DFT results

bixbyite In$_2$O$_3$, Zr$_{\mathrm{In}}$–O$_{\mathrm{i}}$ complex, defect charge -1, C1 point symmetry; RPBE at r2SCAN's lattice; length of the O–Zr bond at the defect center in a supercell of 80 lattice sites with single-k-point sampling: 2.013 Å